| formula | case | functional | remark | ¹¹⁵In C_Q magnitude (mean of the 14 sites with 5 O neighbors) [MHz] |
|---|---|---|---|---|
| amorphous In-Zn mixed oxide with a molar In-to-Zn ratio of 5:1 | metal with a share of the trapped electrons at interstitial H (charge -1; with two electrons trapped on metals) | HSE06 on r2SCAN geometries | such values missed their lab check, which had only other elements; a learned potential made the glass; most sites may ionize in a larger cell; some sites aren't minima in HSE06; most sites include a lasting rearrangement of the glass; most sites are probably less stable than at charge +1 | 251 |